Simulation summary

bare TiSi2 (001) substrate (C54 phase), surface Ti atom (bonded to 8 Si, and to Br of the adsorbate; 0.1 Å above the adsorbate-free surface's top heavy atom; one of 2 alike) beside reacted Br2 (split into 2 × Br (on Ti)), coverage 0.64 per nm² by r²SCAN+rVV10 (remark: the thin slab distorts; the surface is metastable, as it has a lower form; other products may be lower) -> distance from Ti to its nearest bonded Si neighbour 2.63 angstrom, longest Ti–Si bond 2.89 angstrom, Ti–Br bond length to the adsorbate 2.42 angstrom